## Co1 F6 W1 (R-3)
PET-OMat-S (machine-learned potential) results
modulus of rigidity (Hill average): 18.72 GPa
polycrystalline Young's modulus (Hill): 45.70 GPa
elastic stiffness constant C11: 47.34 GPa
elastic stiffness constant C12: 3.64 GPa
elastic stiffness constant C13: 24.63 GPa
elastic stiffness constant C33: 60.39 GPa

## Hf2 Mo1 Ni2 V1 Zr2 (I4mm)
PET-OMat-S (machine-learned potential) results
modulus of rigidity (Hill average): 39.35 GPa
polycrystalline Young's modulus (Hill): 106.8 GPa
highest phonon frequency at q = 0 for the cell used in the calculation: 212.3 cm^-1
ΔH_mix relative to HfZrMoNi (P4mm) and HfZrVNi (P4mm): -7.210 meV atom⁻¹
Poisson's ratio (Hill): 0.356
longitudinal sound velocity v_l (polycrystalline): 4.286 km/s

## ZrMoRu (I4mm)
PET-OMat-S (machine-learned potential) results
modulus of rigidity (Hill average): 51.07 GPa
polycrystalline Young's modulus (Hill): 139.9 GPa
elastic stiffness constant C11: 226.2 GPa
elastic stiffness constant C12: 180.3 GPa
elastic stiffness constant C13: 145.9 GPa
elastic stiffness constant C33: 223.9 GPa

## calcium silicon nitride (I-42d)
PET-OMAD-S (machine-learned potential) results
modulus of rigidity (Hill average): 73.19 GPa
polycrystalline Young's modulus (Hill): 186.7 GPa
elastic stiffness constant C11: 335.6 GPa
elastic stiffness constant C12: 67.60 GPa
elastic stiffness constant C13: 108.7 GPa
elastic stiffness constant C33: 127.8 GPa

## SnPbSSe (Cm)
MACE-MPA-0 (machine-learned potential) results
modulus of rigidity (Hill average): 14.55 GPa
polycrystalline Young's modulus (Hill): 38.62 GPa
highest phonon frequency at q = 0 for the cell used in the calculation: 192.8 cm^-1
ΔH_mix relative to Pb2SSe (C2/m) and Sn2SSe (C2/m): 0.598 meV atom⁻¹
Poisson's ratio (Hill): 0.327
longitudinal sound velocity v_l (polycrystalline): 2.947 km/s

## Cs3 Li3 Sb2 (R-3m)
DFT-LDA results
modulus of rigidity (Hill average): 5.28 GPa
polycrystalline Young's modulus (Hill): 14.19 GPa
elastic stiffness constant C11: 25.16 GPa
elastic stiffness constant C12: 10.69 GPa
elastic stiffness constant C13: 10.82 GPa

## Al3 As1 P2 (P3m1)
GFN1-xTB (tight binding) results
modulus of rigidity (Hill average): 34.44 GPa
polycrystalline Young's modulus (Hill): 88.65 GPa
elastic stiffness constant C11: 123.4 GPa
elastic stiffness constant C12: 46.51 GPa
elastic stiffness constant C13: 38.40 GPa
elastic stiffness constant C33: 131.3 GPa

## Al4 Fe6 Hf1 Mn1 (C2/m)
MACE-MPA-0 (machine-learned potential) results
modulus of rigidity (Hill average): 69.64 GPa
polycrystalline Young's modulus (Hill): 179.4 GPa
highest phonon frequency at q = 0 for the cell used in the calculation: 341.5 cm^-1
Poisson's ratio (Hill): 0.288
longitudinal sound velocity v_l (polycrystalline): 5.595 km/s
transverse elastic wave velocity in the polycrystal: 3.052 km/s